r2SCAN gives Zn2SnO4 (P4122) with W on 25% of the Sn sites (3.1×10²¹ cm⁻³) (periodic array of neutral dopants, at the undoped r2SCAN lattice) (remark: the same calculation in HSE06 missed its lab check; dopant states pin the Fermi level, so the carrier count is an estimate) a spin–orbit coupling (SOC) correction to the optical mass for rigid-band filling of the pure host to the same electron density of 0.0 %. rev-vdW-DF2 predicts that an ordered monolayer of the carboxylic acid C7H5F9O2 (R-COOH → RCOO* + H*, R = 1H,1H,2H,2H-perfluorohexyl, H* on a surface anion) on (-111) face of bare monoclinic ZrO2 (areal density 3.38 nm⁻², 3-molecule supercell) (remark: not checked against measurements) has a reaction energy per molecule relative to the uncoated surface and gas-phase molecules (negative = favorable) of -2.51 eV and an area-normalised energy of reaction between the uncoated substrate and the vapour (negative when exothermic) of -8.5 eV/nm². r2SCAN+rVV10 predicts that a surface O atom (bonded to Si, and to Al of the adsorbate; accepting an H bond from N; 0.1 Å below the adsorbate-free surface's top heavy atom) beside intact adsorbed AlMe2Cl on β-Si3N4 (0001) facet functionalized with OH at 6.0/nm² and NH at 6.0/nm² (θ = 0.67 nm⁻²) (remark: the surface is metastable, as it has a lower form; a bond of the surface opens) has a bond length d(O-Si) of 1.60 Å, an oxygen–aluminum bond distance to the adsorbate of 1.82 Å and a r(H···A) as hydrogen-bond acceptor from N–H of 1.63 Å. TASK predicts that a single oxygen vacancy with an added NH unit near the amorphous HfO2/amorphous SiO2 heterointerface (within non-crystalline HfO2, 1.2 Å from interface no. 1) (remark: one site in one model; a metastable level in HSE06; the passivant doesn't stay bonded at the defect; includes a wider rearrangement of the stack; its depth differs with its charge; the same calculation in HSE06 missed its lab check) has a thermodynamic charge-state transition energy (+2/+1) measured from the valence band top of amorphous HfO2 of 0.92 eV. r2SCAN predicts that a (V_N + 2H) defect near the interface of Si3N4 on the polar surfaces of GaN (6.0 Å from the Si3N4/N-face GaN(000-1) interface (interface 2), on the GaN side) (remark: one site in one model; its depth differs with its charge; not checked against measurements) has a binding energy (positive if bound) relative to 2 separate atoms of interstitial H 4.9 Å into the GaN (Fermi level at the VBM of GaN) of 0.43 eV and a binding energy (positive if bound) relative to 2 separate atoms of interstitial H 4.9 Å into the GaN (Fermi level at mid-gap of GaN) of 0.43 eV. r2SCAN on HSE06 geometries predicts that the H–Mg complex (H_i–Mg_Ti) in anatase titanium dioxide [I41/amd] (charge 0, spin 1/2, about Cs symmetry, nucleus: O with 3 Ti at 1.91 to 2.00 Å, 2.7 Å from the atom with the most spin, mean of 2 alike) (remark: this charge is never the stable one; in a test radical the isotropic part was over 25% off the all-electron value) has an isotropic ¹⁷O HFCC of -11.8 MHz and a ¹⁷O dipolar hyperfine coupling T (A∥ = a_iso + 2T) of -7.98 MHz. RPBE on r2SCAN+rVV10 geometries predicts that a short-circuited metal-insulator-metal stack (metal: Mo(110), insulator: wurtzite Al0.67Sc0.33N(0001)) (8 cation planes thick, ordered alloy with zigzag chains of the rarer cation, bcc Mo strained to fit the film, abrupt single-domain model, with Ru in place of the metal of the electrode's first plane at its top interface, at the top electrode) (remark: the same calculation in r2SCAN+rVV10 missed its lab check; an electrode reconstructed; includes any change in the interface's bonding) has a Φn(P away from electrode) − Φn(P toward electrode) of 0.22 eV. r2SCAN gives the P–As complex (P_C–As_Si) in 4H-silicon carbide [P63mc] (C on h and Si on k, m = 0 μB at charge +2, m = 1 μB at charge +1, q = +2 in a metastable configuration) (remark: the same atoms are lower as another defect; one charge is never the lowest (negative U); the pair isn't bound at some charges) a ΔQ (+2/+1) of 2.18 amu^½ Å and a largest atom displacement on changing charge state, +2/+1 of 0.22 Å. r2SCAN+rVV10 gives a single Al adatom at a close-packed step of Au(100) a distance to the closest Au atom at the foot of the step of 2.51 Å, a Bader charge at the step's foot of 1.72 e and an absolute value of the Hirshfeld magnetic moment at the step's foot of 0.00 μB. PBEsol predicts that ordered F-for-N substitution (1 per 8 N sites) in titanium nitride [Fm-3m] (neutral Ti8N7F cell of symmetry Fm-3m, in tension along [100], other stresses relaxed) has a true axial stress σt under 15% tensile strain of 27.1 GPa and a true axial stress σt under 17.5% tensile strain of 26.7 GPa. PBEsol on r2SCAN geometries gives Co on Pd's site in Pd2Si [P-62m] (the lowest of the inequivalent sites, rich limits set by the pure elements or spontaneous vacancies, ignoring other compounds) (remark: not checked against measurements) a dissolution energy of Co from bulk Co (Pd-rich) of 0.73 eV and a dissolution energy of Co from bulk Co (Si-rich) of -0.42 eV. HSE06 predicts that O on As's site next to interstitial H in zinc-blende GaAs [F-43m] (charge +1, spin 1/2, about Cs symmetry, nucleus: As with 4 Ga at 2.45 Å, 6.09 Å from the atom with the most spin, mean of 2 alike) (remark: this charge is never the stable one) has a Voronoi spin population of the atom of 0.017 electrons, a net s-electron spin within the atom's projector augmented-wave sphere of 0.002 electrons and an integrated p spin density inside the atomic PAW sphere of 0.009 electrons. HSE06 on r2SCAN geometries gives an O atom (bonded to 2 In and 2 Zn; 2.86 Å from the defect) at an O vacancy holding one H (charge +1; as H on metal; the missing O was bonded to 2 In and 2 Zn; nearest metals Zn at 1.9 Å, In at 2.0 Å, Zn at 2.3 Å, In at 2.4 Å and Zn at 3.3 Å) in non-crystalline In-Zn oxide of metal composition In:Zn = 1:2 (remark: such values missed their lab check; a learned potential made the glass; the sign means little, as η is near 1) a ¹⁷O quadrupole coupling constant (C_Q) of 2.25 MHz. PBEsol ΔSCF on r2SCAN+rVV10 geometries gives a Si atom (in H8NSi3; bonded to 2 H and N, and to F of the surface) of reacted trisilylamine (split into FH8NSi3 (with F from the slab, with no bond to the surface) and H (on Si)) on F-terminated Si(100)-(2×1) (one F per dimer atom) (θ = 0.85 nm⁻²) (remark: not checked against measurements; other products may be lower) a chemical shift of the silicon 2p3/2 binding energy relative to silicon bound to 3 H and N in SiH3(NSi2H6) vapour of 0.42 eV. LAK on r2SCAN geometries gives a Zn atom (bonded to 4 O; 3.32 Å from the defect) at an O vacancy holding one H (charge -1; as H on metal; the missing O was bonded to 3 In; nearest metals In at 1.7 Å, In at 1.9 Å, In at 2.2 Å, In at 3.3 Å and In at 3.7 Å) in amorphous In-Zn oxide (In:Zn = 2:1) (remark: such values missed their lab check; a learned potential made the glass; it may ionize in a larger cell; metals trap two of the electrons, and in HSE06 such forms are almost never as stable as charge +1) a zinc-67 quadrupolar coupling C_Q of 20.5 MHz. HSE06 predicts that the N–Sc complex (N_i–Sc_Al) in w-aluminum nitride (charge +2, spin 1/2, about Cs symmetry, nucleus: Al with 4 N at 1.83 to 1.93 Å, 1.93 Å from the atom with the most spin, mean of 2 alike) has an e²qQ/h of ²⁷Al of 19.3 MHz, a ηQ of 0.20, a Voronoi spin population of the atom of 0.029 electrons, a net s-electron spin within the atom's projector augmented-wave sphere of 0.003 electrons, an integrated p spin density inside the atomic PAW sphere of 0.015 electrons and an atomic d spin population ρd (PAW sphere) of 0.007 electrons.